When solid Ti(C4H10Se)2Cl4 (C4H10Se has SMILES CC[Se]CC) (molecular crystal, space group P21/c, 4 formula units per primitive cell) is calculated with rev-vdW-DF2, the lowest zone-centre optical phonon wavenumber is 13 cm-1.